DFT results

Mo4Se7Te (No. 8), uniaxially strained by +2% along [001]
functional: rev-vdW-DF2
hole mass (harmonic mean over directions): 1.030 m_e
energy relative to the unstrained cell: 3.831 meV/atom
uniaxial stress, positive in tension: 2.959 GPa

Hf2GeSiO8 (No. 35)
functional: PET-OMat-S (machine-learned potential)
bulk modulus: 212 GPa

Cs2SeBr6 (cesium hexabromoselenate(IV)) (No. 225)
functional: PET-MAD-S 1.6 (machine-learned potential)
volume: 35.8 Å³/atom

Hg8S2Se3Te3 (No. 6)
functional: GGA-PBE
volume: 32.1 Å³/atom

tetragonal zirconium oxide sulfide (No. 129), uniaxially strained by -3% along [110]
functional: GGA-PBEsol
mean transverse strain: 0.797 %

RuRh (No. 221)
functional: LDA
remark: doubtful: it includes the strain energy of another functional's geometry
energy relative to the CuPt type structure: 525.4 meV/atom

MgCd2HgTe4 (No. 6), uniaxially strained by -1.5% along [010]
functional: GGA-PBEsol
mean electron effective mass: 0.06 m_e

AlB5N6 (Amm2)
functional: rev-vdW-DF2
mean electron effective mass: 0.64 m_e

In2SeS (No. 164)
functional: LDA
elastic constant C13: 15.34 GPa
elastic constant C33: 40.19 GPa
elastic constant C44: 9.57 GPa
Poisson's ratio (Hill average): 0.283

SnGeSe4 (C2/m), P-3m1 order
functional: PBE+D3(BJ)
energy relative to the C2/m order: 2.336 meV/atom

NaMn7O7F (No. 156), uniaxially strained by +1.6% along [0001]
functional: PBE0
remark: not the ground state
net magnetic moment: 2.19 μB/atom

Ge3Si3N8 (No. 44), uniaxially strained by +1.5% along [100]
functional: PBE+D3(BJ)
calculated band gap: 1.98 eV

Bi2FeAlO6 (No. 146)
functional: LAK
remark: not the ground state
largest spin moment on one atom: 4.134 μB

HfTaNb2N4 (No. 156), P3m1 ordering, 10% unlike pairs
functional: PET-OMat-S (machine-learned potential)
formation energy: -1.25 eV/atom

VTiTaC3 (I4mm), +1.6% biaxial strain in the (001) plane, other dimensions held
functional: GGA-PBE
density of states within about 0.2 eV of the Fermi level: 0.452 states/eV per atom
energy relative to the unstrained cell: 11.74 meV/atom
mean in-plane stress, positive in tension: 10.85 GPa

Mn6AgZnN2 (No. 123)
functional: GGA-PBEsol
formation energy: -0.23 eV/atom

CdSnO2 (P4mm), on the lattice of MgSnO2
functional: PBE+D3(BJ)
mean electron effective mass: 0.33 m_e

BAlAsSb (No. 156)
functional: GGA-PBE
formation energy: 0.04 eV/atom

Pb2MgH6 (No. 139)
functional: rev-vdW-DF2
remark: doubtful: it relaxed to a cell whose proportions differ from the given one's by over 8%
volume: 12.6 Å³/atom

Nb2SeS (No. 187)
functional: GGA-PBEsol
remark: without LO-TO splitting
highest zone-center phonon frequency: 347 cm-1

AlB2-type MgB2 (P6/mmm), +4.5% uniaxial strain along [1-100], other dimensions held
functional: GGA-PBE
remark: without LO-TO splitting
highest zone-center phonon frequency: 675 cm-1

Pb5Se3Te2 (C2/m), -1% biaxial strain in the (001) plane
functional: GGA-PBEsol
energy relative to the unstrained cell: 1.846 meV/atom
mean in-plane stress, positive in tension: -0.967 GPa

tetragonal BaTiO3 (P4mm), at 2 GPa
functional: GGA-PBEsol
lowest optical phonon at the zone centre (negative if imaginary): -95.33 cm⁻¹
mean electronic relative permittivity: 6.392
long-wavelength refractive index (mean over directions): 2.528
birefringence (extraordinary less ordinary index): -0.102
lab value: BaTiO3 (P4mm) at ambient pressure: electronic permittivity = 5.8 (from n squared); BaTiO3 (perovskite, P4mm) at ambient pressure: refractive index = 2.4; BaTiO3 (tetragonal, P4mm) at ambient pressure: size of the birefringence = 0.072 (single crystal, at 546.1 nm)

Ir2Cu3Al3 (No. 12)
functional: GGA-PBEsol
density of states within about 0.2 eV of the Fermi level: 0.301 states/eV per atom